Calculated properties

Nb4Se10W [R3m, rhombohedral] | r2SCAN+rVV10 | N(E_F) with SOC: 0.33 per eV per atom
Li4MgO6Se [C2, monoclinic] | r²SCAN | effective mass of electrons: 0.79 m0
F6MgSnV [P-31c, trigonal] | r2SCAN+U | m_e* (DOS): 0.89 m0 | effective density of states in the conduction band at 300 K: 2.1e+19 per cm³ | gap to the next-higher conduction band in the same spin channel: 0.53 eV | energy separation to the opposite-spin conduction band minimum: 0.14 eV | hole effective mass: 21 m0 | hole DOS mass m_dh: 10 m0
O12Rb2Ta3U [R-3m, rhombohedral] | HSE | maximum absolute site-projected moment within O spheres: 0.13 μB
Sc2HfSe4 [Cmmm] | r²SCAN | plasma energy ħω_p: 3.96 eV | √⟨v_F²⟩: 5.33 ×10⁵ m/s | ρλ: 17.7 ×10⁻¹⁶ Ω m² | lowest plasma frequency ω_p: 3.58 eV | largest principal value of ω_p: 4.45 eV | figure of merit ρλ along the optimal transport axis: 14.5 ×10⁻¹⁶ Ω m²
AgNiPdO4 [Imma] | r2SCAN+U | avg. Bader vol. (Ag): 18.0 Å^3 | avg. Bader vol. (Ni): 8.4 Å^3 | avg. Bader vol. (Pd): 11.4 Å^3 | avg. Bader vol. (O): 10.9 Å^3
CeO6V2Zr [R3, rhombohedral] | r2SCAN+U | calculated minimum direct band gap: 0.61 eV
Ag2In3 [P-3m1, trigonal] | r²SCAN (remark: elastically unstable) | stiffness coefficient c11: 76.9 GPa | stiffness coefficient c12: 61.5 GPa | stiffness coefficient c13: 45.4 GPa | stiffness coefficient c33: 68.7 GPa | stiffness coefficient c44: 6.3 GPa | stiffness coefficient c14: -8.4 GPa
Bi2NSeSr6 [P2_1/c, monoclinic] | r2SCAN+rVV10 | 4p orbital population per Se atom (occupied states): 5.4 | occupied Se 4p band center relative to the Fermi level: -4.67 eV
Al6SrZn2 [P4/mmm, tetragonal] | r²SCAN | Re(ε) at 633 nm: -20 | Im(ε) at 633 nm: 43
Al2Ga7Mg2 [P-1, triclinic] | r²SCAN | resistivity–mean free path product along the worst axis: 18.1 ×10⁻¹⁶ Ω m²
AtBr2Tl [R-3m, rhombohedral] | r2SCAN shifted to the HSE06 gap+SOC | refractive index in the long-wavelength limit: 2.06 | clamped-ion dielectric permittivity ε(∞): 4.24 | refractive index at a wavelength of 589 nm: 2.24 | zero-frequency electronic birefringence Δn(0): 0.579 | birefringence at a wavelength of 589 nm: 0.736 | direct-transition absorption onset at α = 1 × 10⁴ cm⁻¹: 2.45 eV
CeO2Sb2UZn2 [P4mm, tetragonal] | r²SCAN | magnetization M: 0.5 μB per atom
AlCl7S [Pc, monoclinic] | r2SCAN+rVV10 | effective mass of electrons along the crystallographic b axis: 17 m0 | m_e* at 3° from [101]: 20 m0 | electron effective mass in a direction tilted 21 degrees from the a axis: 21 m0
AgGeSnTe3 [P2_1/m, monoclinic] | r2SCAN+rVV10 | principal component of the electric field gradient at the silver site: -3.94 ×10²¹ V/m² | Ag-site field-gradient asymmetry parameter: 0.40 | principal component of the electric field gradient at the tin site: 5.73 ×10²¹ V/m² | Sn-site field-gradient asymmetry parameter: 0.42 | principal component of the electric field gradient at the germanium site: 0.94 ×10²¹ V/m² | Ge-site field-gradient asymmetry parameter: 0.87
AuFeMn2N [P4/mmm, tetragonal] | r2SCAN+SOC | m_orb(Au) for M ∥ a: 0.067 μB | m_orb(N) for M ∥ a: -0.002 μB
InSn4Te5 [Immm, orthorhombic] | r2SCAN+rVV10 | resistivity–mean free path product along the worst axis: 44.9 ×10⁻¹⁶ Ω m²
AuI4O12Tl [C2, monoclinic] | r²SCAN | calculated lowest direct bandgap including spin-orbit interaction: 2.29 eV
FrRbTe5 [Cm, monoclinic] | HSE | calculated minimum direct band gap: 1.24 eV | calculated E_g (with SOC): 0.87 eV | calculated lowest direct bandgap including spin-orbit interaction: 1.13 eV
GaLa2Si [P2_1/m, monoclinic] | r²SCAN | stiffness coefficient c44: 57.8 GPa | stiffness coefficient c55: 34.1 GPa | stiffness coefficient c66: 32.9 GPa | stiffness coefficient c15: -1.2 GPa | stiffness coefficient c25: 2.3 GPa | stiffness coefficient c35: -2.5 GPa
Ga6Ti5 [Immm, orthorhombic] | r²SCAN | 3d orbital population per Ti atom (occupied states): 3.0 | occupied Ti 3d band center relative to the Fermi level: -1.54 eV | 4s orbital population per Ga atom (occupied states): 1.1 | occupied Ga 4s band center relative to the Fermi level: -6.92 eV | 4p orbital population per Ga atom (occupied states): 2.3 | occupied Ga 4p band center relative to the Fermi level: -3.28 eV
CoNi2Pt [I4/mmm, tetragonal] | r²SCAN | avg. Bader vol. (Co): 10.1 Å^3 | avg. Bader vol. (Ni): 10.4 Å^3 | avg. Bader vol. (Pt): 16.8 Å^3
AuNbRb2S4 [Fddd, orthorhombic] | r2SCAN+rVV10 | E_form: -1.1 eV per atom
Cl6S4Zr [P-1, triclinic] | HSE | calculated energy band gap: 2.2 eV
Ca8N4Pt [F-43m, cubic] | r²SCAN | shear modulus μ: 11.4 GPa | Young's modulus of elasticity: 31.9 GPa | Poisson's ratio ν: 0.40 | volumetric mass density: 3.24 g cm⁻³ | hydrostatic bulk modulus: 52.9 GPa | universal anisotropy index A^U: 1.4
GaGeZr4 [I422, tetragonal] | r²SCAN | absorption cross section per unit volume of a small sphere in water from 400 to 700 nm: 15 μm²/μm³ | absorption cross section per unit volume of a small sphere in water from 700 to 1350 nm: 6.2 μm²/μm³
AlCo8Nb3 [P3m1, trigonal] | r²SCAN | E_form: -0.1 eV per atom
CsI6NbRb [C2, monoclinic] | r2SCAN+rVV10 | effective mass of electrons along the crystallographic b axis: 1.6 m0 | m_e* at 12° from [101]: 2.4 m0 | conduction-band effective mass along the [10−1] axis: 3.2 m0
TiNbFe4 [F-43m] | r²SCAN | bulk modulus B_0: 158 GPa
AuCa2Ni [Amm2, orthorhombic] | r²SCAN | bare Drude plasma energy: 3.95 eV | minimum unscreened plasma energy over polarizations: 2.88 eV | lowest plasmon energy ħω_pl: 7.52 eV | localised surface plasmon Q factor (−ε_1/ε_2) for 633 nm light: 0.25 | absorptance averaged over the solar spectrum in the opaque limit: 42 % | visible light transmittance of a 10 nm film: 32 %
Cs2ZrGe3O9 [P63/m] | r2SCAN+SOC | valence-band spin splitting: 0.00 meV | coefficient α of the SOC-induced valence-band spin splitting: 0.00 eV Å | spin-orbit-induced spin splitting in the conduction band: 0.00 meV | conduction-band spin-splitting constant α: 0.00 eV Å
alpha-IrV | r²SCAN | shear modulus μ: 132 GPa | Young's modulus of elasticity: 342 GPa | Poisson's ratio ν: 0.30 | volumetric mass density: 14.9 g cm⁻³ | hydrostatic bulk modulus: 280 GPa | universal anisotropy index A^U: 0.36